DFT results

halite (NaCl) (geometry optimized with r2SCAN) was studied in CAM-B3LYP, where its calculated energy band gap equals 9.51 eV. Measurements on it find a band gap of 9.1 eV.